First-principles data

DFT-r2SCAN predicts that CaAu8Al4 (space group I4/mmm) has a C11 of 184 GPa, a C12 of 91.0 GPa, a C13 of 79.6 GPa, a C33 of 147 GPa, a C44 of 17.3 GPa and a C66 of 42.2 GPa.